We ran PET-OMat-S+D3(BJ) (machine-learned potential) on a Mn dopant on an In site (next to 1 In and 3 S) in trigonal In2Ga2SSe3 in P3m1 (substitution level 1/8) and found that its energy of substitution is 0.60 eV.
When Ge substituting for Sb in Sc4CuC2Sb in P-6m2 (1 in 4) is calculated with optB88-vdW (remark: doubtful: it includes the strain energy of another functional's geometry), the energy of substitution is 0.25 eV.
When As substituting for Sn (site 1 of 4) in Sn2Si3 in Cm (1 in 12) is calculated with PBEsol, the energy of substitution is 0.40 eV.
When a S dopant on an O site (4-fold site) in monoclinic KLaTi2O6 in C2/m (substitution level 1/18) is calculated with LDA (remark: doubtful: it includes the strain energy of another functional's geometry), the energy of substitution is 3.04 eV.
When a Ti dopant on a Nb site in hexagonal ZrNbRuC in P-6m2 (substitution level 1/8) is calculated with optB88-vdW (remark: doubtful: it includes the strain energy of another functional's geometry), the energy of substitution is -0.52 eV.
When a Se dopant on a S site in monoclinic AgHS in C2/m (substitution level 1/16) is calculated with optB88-vdW (remark: doubtful: it includes the strain energy of another functional's geometry), the energy of substitution is 0.64 eV.
When a Hf dopant on a Nb site (8-fold site) in triclinic TaNb6Ru7 in P-1 (substitution level 1/12) is calculated with PBEsol, the energy of substitution is -0.88 eV.
We ran MACE-MPA-0 (machine-learned potential) on a Se dopant on an As site (site 3 of 3) in trigonal Al5BN3As3 in P3m1 (substitution level 1/12) and found that its energy of substitution is -0.08 eV.
When a Ni dopant on a Cu site (next to 4 Cr and 8 Pt) in monoclinic CrPt4Cu3 in C2/m (substitution level 1/12) is calculated with PBEsol, the energy of substitution is -0.05 eV.
We ran vdW-DF-C09 on a Ta dopant on an Al site (site 2 of 3) in orthorhombic FeAl6 in Cmcm (substitution level 1/24) (remark: doubtful: it includes the strain energy of another functional's geometry) and found that its energy of substitution is 0.05 eV.
When an Ag dopant on a Cu site (next to 10 Cu and 2 Ti) in tetragonal TiCu8 in I4/mmm (substitution level 1/24) is calculated with HSE06 (remark: doubtful: it includes the strain energy of another functional's geometry), the energy of substitution is 0.40 eV.
We ran r2SCAN on a Pb dopant on an In site (7-fold site) in orthorhombic Au5In3 in Cmcm (substitution level 1/12) (remark: doubtful: it includes the strain energy of another functional's geometry) and found that its energy of substitution is 0.32 eV.
We ran MACE-MPA-0 (machine-learned potential) on an O dopant on a B site (6-fold site) in hexagonal Ru2B3 in P63/mmc (substitution level 1/24) and found that its energy of substitution is 1.01 eV.
When Ga substituting for As (next to 6 Nb) in TaNbCAs in P-6m2 (1 in 8) is calculated with r²SCAN+rVV10, the energy of substitution is 0.77 eV.
When a Pb dopant on a Mn site in triclinic CsMnTe2 in P-1 (substitution level 1/8) is calculated with PET-OMat-S (machine-learned potential), the energy of substitution is 0.32 eV.
We ran N12 on Ga substituting for Si in La3Pd2Si2N3 in I4/mmm (1 in 10) (remark: doubtful: it includes the strain energy of another functional's geometry) and found that its energy of substitution is 1.03 eV.